According to HSE, the Ge_La-N_O associate in hexagonal lanthanum(III) oxide (P-3m1) (charge +1, spin 1/2, on the O site with 4 La at a mean 2.39 Å, about C1 symmetry, nucleus: La with 6 O at 2.35 to 2.75 Å and 1 N at 2.61 Å, 2.61 Å from the atom with the most spin) (remark: this charge is never the stable one; the isotropic part lacks core polarization) has an eigenvalue of the ¹³⁹La hyperfine interaction tensor with the smallest absolute value of -4.54 MHz, an intermediate-magnitude principal value of the ¹³⁹La hyperfine tensor of -5.63 MHz and an eigenvalue of the ¹³⁹La hyperfine interaction tensor with the largest absolute value of 17.9 MHz.
According to HSE, La on Zr's site next to La on Zr's site in HfZrO4 (Pc) (polar orthorhombic phase, Hf and Zr in alternate (001) planes, charge -1, spin 1/2, about C1 symmetry, nucleus: La with 8 O at 2.23 to 2.97 Å, part of the defect, 5.79 Å from the atom with the most spin) (remark: this charge is never the stable one; the isotropic part lacks core polarization) has an eigenvalue of the ¹³⁹La hyperfine interaction tensor with the smallest absolute value of -0.21 MHz, an intermediate-magnitude principal value of the ¹³⁹La hyperfine tensor of -0.54 MHz and an eigenvalue of the ¹³⁹La hyperfine interaction tensor with the largest absolute value of -0.57 MHz.